Computed values

| compound | symmetry | system | method | remark | ⁹¹Zr isotropic hyperfine coupling constant [MHz] |
|---|---|---|---|---|---|
| monoclinic ZrO2 | P21/c | Fe on Zr's site, charge 0, spin 2, about C1 symmetry, nucleus: Zr with 7 O at 2.04 to 2.27 Å, 3.15 Å from the atom with the most spin | PBEsol on HSE06 geometries | hardly checked against measurements for such a metal; the ground state is unsure; the isotropic part is numerically unsure by about 3 MHz; the isotropic part lacks core polarization | -4.16 |